First-principles data

According to vdW-DF-C09, a 2D sheet of trigonal ZrSSe (space group P3m1) (1 layer) has a theoretical direct band gap of 1.191 eV.
At the HSE06@PBE level, a (0001)-oriented surface of trigonal SnO2 (tin dioxide) (space group P3121) (10.4 Å film) shows an electron affinity (EA) of 5.36 eV. In the lab, SnO2 (P42/mnm) shows an electron affinity of 4.8 eV.
At the DFT (LDA) level, a (010)-oriented surface of orthorhombic Sb2Te3 (antimony(III) telluride) (space group Immm) (9.4 Å film) shows a workfunction of 4.46 eV. As measured, Sb2Te3 (R-3m) has a work function of 4.45 eV (bulk material value).
According to DFT (LDA), substitutional As on the Ge site (next to 3 Ge and 1 Sn) in trigonal SnGe2 (space group P3m1) (1 in 16) has a density of states within about 0.4 eV of the Fermi energy of 0.132 states/eV per atom.
At the HSE06@PBE level, orthorhombic Ga2AlN3(010) surface (space group Imm2) (14.3 Å film) shows an electron affinity (EA) of 3.52 eV.
At the HSE06@PBE level, orthorhombic Ga2AlP3 (space group Imm2) shows a theoretical electronic band gap of 2.27 eV.
At the DFT (PBE) level, tetragonal Ru3IrNi2Al6 (space group P4mm) (remark: doubtful: the average over energy may be far from the value at the Fermi level itself, and can even change the other way) shows a density of states within about 0.4 eV of the Fermi energy of 0.376 states/eV per atom.
According to DFT (PBE), B31 nickel monosilicide(100) surface (7.8 Å film) has a surface formation energy of 2.09 J m⁻².
According to DFT (PBE), a neutral Sn vacancy in hexagonal ordered Sn0.25Si0.75 (space group P-6m2) (32-atom cell, Si-rich) has a formation energy of 1.94 eV.
At the PBE+D3 level, a 2D sheet of monoclinic CaCdBr4 (space group P2/m) (3 layers) shows a valence band maximum below the vacuum level of 7.35 eV.
According to DFT (PBEsol), cubic niobium monocarbide(001) surface (13.5 Å film) has a N(EF) of 0.343 states/eV per atom.
At the optB88-vdW level, Sc substituting for Hf in HfSiO4 (space group Cmmm) (1 in 4) shows a theoretical widest band gap in the vicinity of the Fermi level of 2.058 eV and a theoretical HOMO-LUMO energy gap ΔEHL of 0.000 eV. As measured, undoped HfSiO4 (amorphous) has a band gap of 6.0 eV.